Calculated properties

InZr4C2S (P-6m2, no. 187), neutral point defect V_C, 32-atom supercell, referenced to the pure elements | SevenNet-l3i5 (machine-learned potential) | formation energy E_f: 2.22 eV
Bi2ZnRa2 (C2/c, no. 15), neutral point defect V_Bi, 30-atom supercell, referenced to the pure elements | DFT (r2SCAN) | formation energy E_f: 2.73 eV
Sc3N2 (P-3m1, no. 164), neutral point defect V_N, Sc-rich case, periodic cell with 35 atoms | DFT (r2SCAN) | formation energy E_f: 0.63 eV
SnGeSi14 (R3m, no. 160), neutral point defect V_Si (site 14 of 14), 48-atom supercell, referenced to the pure elements | PET-OMat-S (machine-learned potential) | formation energy E_f: 0.95 eV